r²SCAN+rVV10 predicts that CrPS$_4$ [P-1] has a compression modulus of 20 GPa.

DFT-r2SCAN predicts that CaPdAlGe$_2$ [I-4m2] has a plasma frequency of 4.49 eV, a Fermi velocity v$_F$ (rms) of 8.45 ×10⁵ m/s, an interconnect figure of merit ρλ of 21.0 ×10⁻¹⁶ Ω m², a minimum unscreened plasma frequency of 3.75 eV, a maximum Drude plasma frequency of 4.82 eV and a figure of merit ρλ along the optimal transport axis of 18.7 ×10⁻¹⁶ Ω m².

r²SCAN+U+rVV10 shifted to the HSE06 gap predicts that CsTiBr$_4$ [C2/c] has a n$_∞$ of 1.82, an ε$_∞$ of 3.33, a refractive index at 589 nm of 1.89, a Δn (long-wavelength limit) of 0.137, a birefringence at a wavelength of 589 nm of 0.184 and an Abbe number V$_d$ of 16.

DFT-r2SCAN predicts that La2Pt2Sn [P4/mbm] has a density of states at the Fermi level of 0.45 per eV per atom.

DFT-r2SCAN predicts that ZrIn$_3$ [I4/mmm] has an elastic shear modulus of 49.6 GPa, a Young's modulus of 124 GPa, a lateral contraction ratio ν of 0.25, a mass per unit volume of 8.12 g/cc, a bulk modulus (K) of 84.0 GPa and an elastic anisotropy (universal index) of 0.11.

DFT-r2SCAN gives MnRh$_4$Zn$_2$Ge [P4/mmm] a resistivity–mean free path product along the worst axis of 15.4 ×10⁻¹⁶ Ω m².

DFT-r2SCAN predicts that Sc$_2$Ir$_5$GeSi$_2$ [P4/mbm] has an E$_f$ of -0.88 eV atom⁻¹.

r²SCAN + spin-orbit coupling gives C$_{12}$H$_{11}$N$_3$ [P2$_1$] a SOC-induced valence-band spin splitting of 0.00 meV and a spin-orbit-induced spin splitting in the conduction band of 0.00 meV.

DFT-r2SCAN gives HfCuAgZn [F-43m] an unscreened Drude ħω_p of 4.89 eV, a lowest plasmon energy ħω_pl of 12.66 eV, a plasmonic quality factor −ε$_1$/ε$_2$ at 633 nm of 0.51, a solar absorptance α$_s$ (opaque) of 45 %, a T$_{vis}$ of a 10 nm film of 42 % and a mean interband ε″ (800–2500 nm) of 26.

DFT-r2SCAN gives La$_4$GaAl$_3$ [Pmm2] a cell volume per atom of 29.4 Å³ per atom.

r²SCAN+rVV10 predicts that C$_{16}$H$_{32}$N$_6$NiO$_{14}$ [P-1] has a ⟨q$_{Bader}$⟩(N) of -0.53 e, a ⟨q$_{Bader}$⟩(H) of 0.43 e, a ⟨q$_{Bader}$⟩(Ni) of 1.35 e, a ⟨q$_{Bader}$⟩(C) of 0.36 e and a ⟨q$_{Bader}$⟩(O) of -1.27 e.

r²SCAN+rVV10 predicts that C$_5$H$_{11}$Cl$_2$NO$_2$PtS [P1] has a N 2p PDOS per atom integrated over occupied states of 3.9, a centroid of the occupied N 2p PDOS (E$_{VBM}$ = 0) of -6.67 eV, a H 1s PDOS per atom integrated over occupied states of 0.6, a centroid of the occupied H 1s PDOS (E$_{VBM}$ = 0) of -6.00 eV, a Pt 5d PDOS per atom integrated over occupied states of 8.6 and a centroid of the occupied Pt 5d PDOS (E$_{VBM}$ = 0) of -1.64 eV.

DFT-r2SCAN gives Gd10Si8O3 [P6/mmm] a ⟨V$_{Bader}$⟩(Gd) of 17.9 Å3, a ⟨V$_{Bader}$⟩(Si) of 25.8 Å3 and a ⟨V$_{Bader}$⟩(O) of 13.2 Å3.

DFT-r2SCAN predicts that Bi$_2$(SO$_4$)$_3$ [R-3] has an O 2p PDOS per atom integrated over occupied states of 4.9 and a centroid of the occupied O 2p PDOS (E$_{VBM}$ = 0) of -2.92 eV.

DFT-r2SCAN gives ZrTa$_2$N$_4$ [Cmcm] a cell volume per atom of 11.2 Å³ per atom.

r²SCAN+rVV10 shifted to the HSE06 gap gives KLi(NH2)2 [Pnma] a direct absorption onset at α = 1 μm⁻¹ of 4.51 eV, a calculated E$_{onset}$ − E$_g$ of 0.37 eV, a direct absorption onset at α = 10 μm⁻¹ of 6.36 eV, a direct absorption coefficient at 589 nm of 0.00 per μm and an ideal solar cell efficiency for a 0.5 μm thick absorber with direct absorption only of 0.0 %.

DFT-HSE06 gives NaPbBiS3 [P21/m] a calculated energy gap of 1.66 eV.

r²SCAN+U predicts that MgNb$_4$VO$_{12}$ [P1] has a Nb–O nearest-neighbor distance of 1.82 Å, a Mg–O nearest-neighbor distance of 1.97 Å and a V–O nearest-neighbor distance of 2.06 Å.

DFT-r2SCAN predicts that K2SnCl4 [Cmmm] has a r2SCAN gap without SOC of 3.17 eV.

DFT-r2SCAN predicts that Sc$_2$Cu [Cmcm] has an interband imaginary permittivity ε″ at 3 eV of 8.7 and an interband imaginary permittivity ε″ at 5 eV of 6.9.

DFT-r2SCAN gives CuZnAuF$_6$ [C2/c] an E$_f$ of -1.75 eV atom⁻¹.

DFT-r2SCAN gives RbGa(HPO$_3$)$_2$ [P6$_3$mc] a H 1s PDOS per atom integrated over occupied states of 1.1, a centroid of the occupied H 1s PDOS (E$_{VBM}$ = 0) of -4.03 eV, a P 3p PDOS per atom integrated over occupied states of 1.5, a centroid of the occupied P 3p PDOS (E$_{VBM}$ = 0) of -5.43 eV, an O 2p PDOS per atom integrated over occupied states of 5.0 and a centroid of the occupied O 2p PDOS (E$_{VBM}$ = 0) of -2.80 eV.

DFT-r2SCAN predicts that Ti$_3$VMo [C2/m] has a resistivity–mean free path product along the worst axis of 21.2 ×10⁻¹⁶ Ω m².

DFT-r2SCAN predicts that YAg$_2$Sb$_2$ [Cmcm] has a DOS at the Fermi level (SOC included) of 0.28 per eV per atom.